- niobium molybdenum arsenide (NbMoAs₃) (space group Cm, monoclinic): r2SCAN E_form -0.4 eV per atom
- ordered GeSb₂Se₁.₅Te₂.₅ (space group R3m, rhombohedral), Sn incorporated on the Sb sublattice (Sn_Sb) (site 1 of 4), x_Sn = 25%: HSE06 calculated energy separation between the highest filled and lowest empty states 0.000 eV